H interstitial in 1:3:2 (In:Ga:Zn) amorphous In-Ga-Zn oxide, 168-atom supercell, sample 6
functional: r2SCAN + transition-state theory
remark: a learned potential made the glass; not checked against measurements
ratio of the proton's diffusivity to the deuteron's (at 100 °C): 2.3
ratio of the proton's diffusivity to the deuteron's (at 200 °C): 1.8
ratio of the proton's diffusivity to the deuteron's (at 300 °C): 1.6
ratio of the proton's diffusivity to the deuteron's (at 400 °C): 1.5

H interstitial in 5:1:6 (In:Ga:Zn) amorphous In-Ga-Zn oxide, 162-atom supercell, sample 7
functional: r2SCAN + transition-state theory
remark: a learned potential made the glass; not checked against measurements
ratio of the proton's diffusivity to the deuteron's (at 100 °C): 1.5
ratio of the proton's diffusivity to the deuteron's (at 200 °C): 1.5
ratio of the proton's diffusivity to the deuteron's (at 300 °C): 1.4
ratio of the proton's diffusivity to the deuteron's (at 400 °C): 1.4

interstitial H in amorphous In-Ga oxide (In:Ga = 1:2), 180-atom sample no. 1
functional: r2SCAN + transition-state theory
remark: a learned potential made the glass; not checked against measurements
ratio of the proton's diffusivity to the deuteron's (at 100 °C): 2.8
ratio of the proton's diffusivity to the deuteron's (at 200 °C): 2.0
ratio of the proton's diffusivity to the deuteron's (at 300 °C): 1.7
ratio of the proton's diffusivity to the deuteron's (at 400 °C): 1.6

H_i in a-Ga-Zn-O (Ga:Zn = 2:1), 168-atom supercell, sample 6
functional: r2SCAN + transition-state theory
remark: a learned potential made the glass; not checked against measurements
ratio of the proton's diffusivity to the deuteron's (at 100 °C): 2.0
ratio of the proton's diffusivity to the deuteron's (at 200 °C): 1.9
ratio of the proton's diffusivity to the deuteron's (at 300 °C): 1.7
ratio of the proton's diffusivity to the deuteron's (at 400 °C): 1.6

H_i in a-Ga2O3, 180-atom supercell, sample 4
functional: r2SCAN + transition-state theory
remark: a learned potential made the glass; not checked against measurements
ratio of the proton's diffusivity to the deuteron's (at 100 °C): 2.0
ratio of the proton's diffusivity to the deuteron's (at 200 °C): 1.7
ratio of the proton's diffusivity to the deuteron's (at 300 °C): 1.6
ratio of the proton's diffusivity to the deuteron's (at 400 °C): 1.6

H_i in a-Ga-Zn-O (Ga:Zn = 1:2), 156-atom supercell, sample 6
functional: r2SCAN + transition-state theory
remark: a learned potential made the glass; not checked against measurements
ratio of the proton's diffusivity to the deuteron's (at 100 °C): 3.8
ratio of the proton's diffusivity to the deuteron's (at 200 °C): 2.3
ratio of the proton's diffusivity to the deuteron's (at 300 °C): 1.8
ratio of the proton's diffusivity to the deuteron's (at 400 °C): 1.5

H_i in a-In-Ga-O (In:Ga = 3:1), 180-atom supercell, sample 2
functional: r2SCAN + transition-state theory
remark: a learned potential made the glass; not checked against measurements
ratio of the proton's diffusivity to the deuteron's (at 100 °C): 3.9
ratio of the proton's diffusivity to the deuteron's (at 200 °C): 2.7
ratio of the proton's diffusivity to the deuteron's (at 300 °C): 2.1
ratio of the proton's diffusivity to the deuteron's (at 400 °C): 1.9